α-NiS: calculated and measured properties

Lattice constant c: measured: 5.34 Å (NiAs type, high-temperature form); 5.3 Å (β, B8); 5.311 Å (NiAs type); 5.33 Å (B8, high-temperature modification) | calculated: PBEsol 5.075 Å; HSE06 5.536 Å; r2SCAN 5.215 Å; PBE 5.19 Å; MS2 5.394 Å; r²SCAN+rVV10 5.37 Å; LAK 5.585 Å; r²SCANh 5.5 Å; BEEF-vdW 5.329 Å; vdW-DF-cx 5.123 Å; revTPSS 5.22 Å; BLYP 5.397 Å; LDA 5.006 Å; PBE0 5.533 Å